NaMn$_{4}$P$_{3}$ (P4/mmm, no. 123); r²SCAN; volume: 18.5 Å³ per atom
InSn$_{4}$ (P6/mmm, no. 191); r²SCAN; net magnetic moment: 0.00 μB per atom
K$_{3}$W$_{4}$O$_{13}$ (I4/mmm, no. 139); r²SCAN; formation energy: -2.32 eV per atom
Ag$_{2}$ZrF$_{8}$ (C2/m, no. 12); r²SCAN; largest atomic moment: 0.54 μB; magnetisation: 0.00 T; lead of parallel spins over the best other order: -11.5 meV per magnetic atom
CaAuAl (Pnma, no. 62); r²SCAN; formation energy: -0.75 eV per atom
SrFe(SO$_{4}$)$_{2}$ (P-1, no. 2); PBEsol+U+V; d share of the valence-band top by PBEsol+U+V: 11 %; mean U by linear response: 8.03 eV; mean V to the ligands by linear response: 1.36 eV
Na5LiAs2 (Pmma); PBE; formation energy: -0.46 eV per atom
YCuAl (P-62m, no. 189); r²SCAN; shear modulus: 47 GPa; Young's modulus: 120 GPa
NaGaSeS (Cc, no. 9); r2SCAN+rVV10; density: 3.58 g/cm³; energy above competing phases: 5 meV/atom; cohesive energy: 3.55 eV/atom
Lu$_{2}$HgF$_{8}$ (Cm, no. 8); the Bethe-Salpeter equation (on r2SCAN's bands); binding energy of the lowest singlet exciton by the Bethe-Salpeter equation: 1.196 eV; separation of the lowest singlet from the first that isn't dark: 0.000 meV; height of the lowest singlet exciton above the lowest triplet: 843.1 meV
AcCdInO4 (C2/c); r²SCAN; net magnetic moment: 0.00 μB per atom
CsAuBr2Cl (#139); r2SCAN+rVV10; density: 5.47 g/cm³; energy above competing phases: -3 meV/atom; cohesive energy: 2.90 eV/atom
Mn$_{4}$Fe$_{2}$AlSi (P-4m2, no. 115); r2SCAN+rVV10; net magnetic moment: 0.15 μB per atom
Ba$_{2}$PbTeO$_{6}$ (C2/m, no. 12); r²SCAN; formation energy: -2.11 eV per atom
KB$_{2}$F$_{7}$ (P2$_{1}$/c, no. 14), temperature: 300; PET-MAD, anharmonic (SCPH), on a structure that the potential relaxed and DFT didn't; lowest static frequency in the superlattice at 300 K by SCPH in a learned potential: 14 cm⁻¹; static frequency of the softest mode that doubles the cell at 300 K by SCPH in a learned potential: 14 cm⁻¹; anharmonicity σ, with zero-point motion, at 300 K by SCPH in a learned potential: 0.33; vibrational free energy at 300 K by SCPH in a learned potential: 43.9 meV per atom; anharmonicity σ, without zero-point motion, at 300 K by SCPH in a learned potential: 0.38
KEu2InS4 (I-42m); r2SCAN+rVV10; volume: 23.9 Å³ per atom